Simulation summary

HSE06 run on LaAgOSe in P4/nmm, no. 129, neutral lanthanum vacancy, periodic cell with 32 atoms finished: calculated widest band gap in the vicinity of the Fermi level = 2.067 eV, calculated highest occupied to lowest unoccupied eigenvalue gap = 0.000 eV
optPBE-vdW run on TlHF2 in C2/m, no. 12 (remark: doubtful) finished: harmonic average of the effective mass of holes over crystal directions = 3.148 m0
r2SCAN run on ZrFe4Si2 in P42/mnm, (100) surface, 3.4 Å film finished: net magnetic moment μ = 1.25 μ_B/atom
r2SCAN run on aluminum niobate in C2/c, no. 15, neutral niobium vacancy, periodic cell with 24 atoms finished: net μ_spin per cell = 5 Bohr magnetons, largest atomic spin magnetic moment = 0.908 Bohr magnetons
r2SCAN+SOC run on (10-10) Y6AlSb2 surface in P-62m, no. 189, d_slab = 21.2 Å (remark: doubtful: it includes the strain energy of another functional's geometry) finished: γ_surf = 0.87 J m-2
HSE06 run on (010) ordered Ga0.4Al0.6As surface in Cm, no. 8, d_slab = 8.0 Å finished: ⟨dNN⟩ = 2.436 Å, distance between the top and bottom atomic planes of the slab = 6.521 Å, shortest interatomic distance d_min = 2.422 Å
optPBE-vdW run on CdHfF6, (001) surface slab, thickness ≈ 8 Å finished: EA = 4.81 eV
PET-OMat-S (machine-learned potential) run on Ta3V2S8 in C2/m, no. 12 finished: ΔEf = -0.98 eV per atom
PBEsol run on Hf2GaN in P63/mmc, no. 194, neutral hafnium vacancy, periodic cell with 32 atoms finished: electronic density of states near the Fermi level (within about 0.4 eV) = 0.307 states/eV per atom
LDA run on CaMgSbI in R-3m, sheet, 2 layers finished: harmonic average of the effective mass of holes over crystal directions = 0.297 m0
PET-MAD-S 1.6 (machine-learned potential) run on Y4RuPt3 in P4/mmm, Hf substituting for Y (14-fold site), 1 in 16 finished: substitutional energy = -0.40 eV
r2SCAN run on (11-20) CaAu2Al surface in R-3m, no. 166, d_slab = 6.7 Å finished: WF = 3.10 eV
optB88-vdW run on In4Al2N5As in Cm, no. 8, neutral nitrogen vacancy (next to 1 Al), periodic cell with 36 atoms finished: electronic density of states near the Fermi level (within about 0.4 eV) = 0.143 states/eV per atom
WC run on HfTi2GeO8 in Cmmm finished: calculated band-gap energy = 1.80 eV
HSE06 run on CsSnFBr2 in P21/m, no. 11 finished: shortest interatomic distance d_min = 2.038 Å
PET-OMAD-S (machine-learned potential) run on In4GaP3As2 in Imm2, no. 44 finished: Voigt–Reuss–Hill shear modulus = 29.40 GPa, Young's modulus (Voigt–Reuss–Hill average) = 76.08 GPa, Poisson's ratio (Voigt–Reuss–Hill average) = 0.294, Vickers hardness (empirical model) = 4.439 GPa, longitudinal acoustic velocity (polycrystalline average) = 4.459 km s⁻¹, polycrystalline transverse sound velocity = 2.409 km s⁻¹